(001) monoclinic Ni2V2O7 surface [P21/c, #14], O (out of NiVO) termination above a half layer of O, NiV (out of NiVO) and O by r2SCAN+U → O surface-atom displacement along the outward normal, referenced to the slab center 0.07 Å
(10-14) rhombohedral RbGdSe2 surface [R-3m, #166], Se termination above RbGd by r2SCAN+rVV10 → Se surface-atom displacement along the outward normal, referenced to the slab center 0.00 Å
(10-10) hexagonal HoAgSn surface [P63mc, #186], AgSn termination above 2 Ho by r²SCAN → Ag surface-atom displacement along the outward normal, referenced to the slab center -0.03 Å, Sn surface-atom displacement along the outward normal, referenced to the slab center 0.06 Å
(100) tetragonal Pr5Tl3 surface [I4/mcm, #140], Pr termination above Tl by r²SCAN → Pr surface-atom displacement along the outward normal, referenced to the slab center -0.28 Å
ZnAs [Pbca], (001) surface, ending in Zn over As by r²SCAN → Zn surface-atom displacement along the outward normal, referenced to the slab center -0.67 Å
(010) orthorhombic Gd4GeO8 surface [Pnma, #62], a half layer of O termination above a half layer of Gd, a half layer of Gd, a half layer of O and O by r²SCAN → O surface-atom displacement along the outward normal, referenced to the slab center 0.04 Å
(0001) trigonal ScAlTeO6 surface [P-31c, #163], a half layer of Sc termination above 3 O by r²SCAN → Sc surface-atom displacement along the outward normal, referenced to the slab center -1.42 Å
(10-2) monoclinic C5H10ErNO8 surface [P21, #4], H (out of HO) termination above H, O (out of 3 O), H2N (out of H4NO), a half layer of C, CH, H, H (out of CHO), O (out of HO2), HO (out of HO2), CO (out of CHO), a half layer of C, H2O (out of H4NO), 2 O (out of 3 O), Er, C, O (out of HO) and HO by r2SCAN+rVV10 → H surface-atom displacement along the outward normal, referenced to the slab center -0.31 Å
(107) orthorhombic Ba3Sr4O7 surface [Immm, #71], O termination above Ba3Sr4O5 by r²SCAN → O surface-atom displacement along the outward normal, referenced to the slab center -0.17 Å
(100) calcium ferrite-type CaAl2O4 surface, Ca termination above O by r²SCAN → Ca surface-atom displacement along the outward normal, referenced to the slab center -0.17 Å
Co2AlSi [Fm-3m], (100) surface, ending in half a plane of AlSi over 2 Co by r²SCAN → Al surface-atom displacement along the outward normal, referenced to the slab center -0.09 Å, Si surface-atom displacement along the outward normal, referenced to the slab center -0.22 Å
LaAg(SeO4)2 [P-1], (010) surface, ending in O over O and AgO by r²SCAN → O surface-atom displacement along the outward normal, referenced to the slab center -0.11 Å
LaPdAl4 [Cmcm], (100) surface, ending in LaPdAl4 over LaPdAl4 by r²SCAN → La surface-atom displacement along the outward normal, referenced to the slab center 0.13 Å, Pd surface-atom displacement along the outward normal, referenced to the slab center -0.07 Å
(210) orthorhombic TiPdGe surface [Pnma, #62], Ge termination above Ti by r²SCAN → Ge surface-atom displacement along the outward normal, referenced to the slab center 0.08 Å
(110) monoclinic CrV2S4 surface [C2/m, #12], S termination above V by r²SCAN → S surface-atom displacement along the outward normal, referenced to the slab center 0.10 Å
CoNi2 [Immm], (001) surface, ending in Ni over Co by r²SCAN → Ni surface-atom displacement along the outward normal, referenced to the slab center -0.08 Å
(10-11) MnGeO3 ilmenite surface, O termination above Ge by r2SCAN+U → O surface-atom displacement along the outward normal, referenced to the slab center 0.17 Å
(11-21) trigonal Ge2Sb2S5 surface [P-3m1, #164], a half layer of S termination above Sb, S and Ge by r2SCAN+rVV10 → S surface-atom displacement along the outward normal, referenced to the slab center 0.02 Å
(010) monoclinic Ba5Bi2O10 surface [Cc, #9], Ba2O2 termination above O by r²SCAN → Ba surface-atom displacement along the outward normal, referenced to the slab center -0.09 Å
C22H24CuN4O4 [P-1], (11-1) surface, ending in O (out of CONH) over half a plane of C2O2H4, 2 C, CH3, CNH (out of CONH) and CH by r2SCAN+rVV10 → O surface-atom displacement along the outward normal, referenced to the slab center -0.30 Å
(100) cubic Hg3Te2Br2 surface [I213, #199], a half layer of Br termination above a half layer of Hg, a half layer of Br and Hg by r2SCAN+rVV10 → Br surface-atom displacement along the outward normal, referenced to the slab center 0.50 Å
Rb3V2Br9 [P63/mmc], (0001) surface, ending in Rb over 3 Br by r2SCAN+U+rVV10 → Rb surface-atom displacement along the outward normal, referenced to the slab center -0.34 Å
(101) tetragonal Zr4NbC5 surface [I4/mmm, #139], a half layer of C termination above Zr, C, Zr, C and Nb by r²SCAN → C surface-atom displacement along the outward normal, referenced to the slab center -0.36 Å
ScPtGa2 [Cmcm], (001) surface, ending in Ga over ScPt by r²SCAN → Ga surface-atom displacement along the outward normal, referenced to the slab center -0.06 Å
Ag2ZnI4 [Pmn21], (010) surface, ending in Ag2I2 over Zn by r2SCAN+rVV10 → Ag surface-atom displacement along the outward normal, referenced to the slab center -0.84 Å, I surface-atom displacement along the outward normal, referenced to the slab center 0.24 Å
BaTeS3 [Pnma], (100) surface, ending in Te over 3 S by r2SCAN+rVV10 → Te surface-atom displacement along the outward normal, referenced to the slab center -0.07 Å
(10-10) hexagonal YPdIn surface [P-62m, #189], a half layer of YPdIn termination above In by r²SCAN → In surface-atom displacement along the outward normal, referenced to the slab center 0.10 Å, Pd surface-atom displacement along the outward normal, referenced to the slab center -0.28 Å, Y surface-atom displacement along the outward normal, referenced to the slab center -0.33 Å
(010) orthorhombic LiLa4NiO8 surface [Cmmm, #65], 2 O termination above 2 La by r2SCAN+U → O surface-atom displacement along the outward normal, referenced to the slab center -0.05 Å
baryte (BaSO4), (101) surface, Ba termination above 2 O by r²SCAN → Ba surface-atom displacement along the outward normal, referenced to the slab center -0.32 Å
(10-11) trigonal InGeTe3 surface [P-31m, #162], Te termination above In by r2SCAN+rVV10 → Te surface-atom displacement along the outward normal, referenced to the slab center -0.03 Å
MnFe2B4 [Immm], (001) surface, ending in Fe over B by r²SCAN → Fe surface-atom displacement along the outward normal, referenced to the slab center -0.05 Å
(310) cubic Ca3PI3 surface [I4132, #214], a half layer of Ca2P2I2 termination above Ca by r2SCAN+rVV10 → Ca surface-atom displacement along the outward normal, referenced to the slab center -0.04 Å, P surface-atom displacement along the outward normal, referenced to the slab center -0.13 Å, I surface-atom displacement along the outward normal, referenced to the slab center 0.14 Å